Calculated properties

When a substitutional Hf impurity at the Ba site (Hf_Ba) in BaNiO3 in P6_3mc, no. 186 (1 out of 6) is calculated with HSE12, the computed maximum gap around the Fermi energy is 2.519 eV, the computed electronic gap between occupied and empty levels is 0.278 eV, the cell spin magnetic moment is 2 μ_B and the largest local spin magnetic moment μ_spin is 0.888 μ_B.

We ran HSE on a neutral Cu interstitial defect (Cu_i) in InGa3As4 in Pmm2, no. 25 (pure-element reservoirs, 32-atom supercell) (remark: doubtful: it includes the strain energy of another functional's geometry) and found that its defect formation energy is 2.16 eV.

We ran r²SCAN on Nb3V2Tl in Cmmm, no. 65 and found that its average distance between Nb and its 2 nearest neighbours is 2.648 Å.

When a neutral Ba vacancy in Ba2SrPt7B2 in C2/m (36-atom cell) is calculated with HSE, the electronic DOS in a window of about ±0.4 eV centered on the Fermi energy is 0.211 states/eV per atom.

We ran DD-r2SCANH on P substituting for Se (site 3 of 4) in WMo3Se8 in P-6m2 (12.5% P) and found that its computed electronic gap between occupied and empty levels is 0.000 eV.

When Hf4CuZn(101) surface in P4/mcc, no. 124 (t_film = 3.9 Å) is calculated with r²SCAN, the avg. NN distance rNN is 2.669 Å, the slab thickness between the outermost nuclei is 2.488 Å and the minimum nearest-neighbour distance is 2.512 Å.

When a substitutional Au impurity at the Co site (Au_Co) (site 3 of 4) in Ta2Nb2RuCo7 in C2/m, no. 12 (1 out of 21) is calculated with MACE-MPA-0 (machine-learned potential), the substitutional energy is 0.94 eV.

We ran PBEsol+D3(BJ) on a (101) surface slab of Ba4CaZn (thickness: approx. 8 Å, indexing: ordered cell) and found that its work function is 2.42 eV.

We ran HSE on the (10-10) surface of CaAg4ZnGa2 in R-3m (6.4 Å film) (remark: doubtful: it includes the strain energy of another functional's geometry) and found that its surface energy γ is 0.77 J/m2.

When WGeAs in C2/m is calculated with PET-OMAD-S (machine-learned potential), the formation energy is -0.07 eV atom⁻¹.

When neutral antisite Ir on the Ta sublattice (Ir_Ta) in ZrTa2Ir9 in P4/mmm, no. 123 (pure-element reservoirs, 24-atom supercell) is calculated with HSE (remark: doubtful: it includes the strain energy of another functional's geometry), the defect formation energy is 4.70 eV.

We ran r²SCAN on a substitutional Zn impurity at the Sn site (Zn_Sn) (next to 2 Bi, 6 Sc and 4 Sn) in Sc2Sn3Bi in I4_1/amd, no. 141 (1 out of 12) and found that its cell length a is 4.308 Å, its length of lattice vector c is 31.52 Å, its doped-site bond distance d_avg, averaged over the 12 nearest neighbours is 3.215 Å and its volume change per atom is -1.288 %.

When MgIrCuAl in F-43m is calculated with r²SCAN (remark: doubtful), the electronic DOS in a window of about ±0.4 eV centered on the Fermi energy is 0.360 states/eV per atom.

We ran PET-OMat-S (machine-learned potential) on Co2Ag3Al3 in Cm, no. 8 and found that its bulk modulus B is 118 GPa.

We ran OFR2 on Mg5Pt6Al(001) surface in Immm, no. 71 (t_film = 12.4 Å) and found that its electronic DOS in a window of about ±0.2 eV centered on the Fermi energy is 0.405 states/eV per atom.

We ran r²SCAN on a substitutional Sn impurity at the As site (Sn_As) in H2CuFe2As2O10 in P-1, no. 2 (1 out of 4) (remark: not the ground state) and found that its cell spin magnetic moment is 21 μ_B and its largest local spin magnetic moment μ_spin is 4.026 μ_B.

When Ti3Ta2C4(001) surface in C2/m, no. 12 (t_film = 13.0 Å) is calculated with HSE, the computed bandgap is 0.00 eV.

When Mg2Pt3Al(010) surface in Cmmm, no. 65 (t_film = 12.3 Å) is calculated with v2-sregTM, the computed bandgap is 0.00 eV.

When Y4AlGa3O12 in P-1, no. 2 is calculated with GGA-PBEsol, the formation energy referenced to the Pnma phases of YGaO3 and YAlO3 is 4.050 meV/atom.

We ran vdW-DF-cx on MoRh3Al2(110) surface in P4/mmm, no. 123 (t_film = 6.1 Å) and found that its work function is 4.62 eV.

When a substitutional Pt impurity at the Ag site (Pt_Ag) in Y2AgSn in P4/mmm, no. 123 (25% Pt-doped) is calculated with LDA+SOC, the electronic DOS in a window of about ±0.4 eV centered on the Fermi energy is 0.738 states/eV per atom.

When a freestanding sheet of BaBi2O4 in C2/m, no. 12 (2L) is calculated with r2SCAN+D3(BJ), the avg. NN distance rNN is 2.147 Å, the height difference Δz between the highest and lowest atoms is 16.87 Å and the mean interlayer distance is 9.819 Å.

When the (10-10) surface of Cu2Al in P-3m1 (10.7 Å film) is calculated with HSE, the work function is 4.46 eV.

When a neutral Au vacancy (V_Au) in Ca2Au3Zn6 in P31m, no. 157 (calculated in a cell of 33 atoms) is calculated with HISS, the electronic DOS in a window of about ±0.4 eV centered on the Fermi energy is 0.352 states/eV per atom.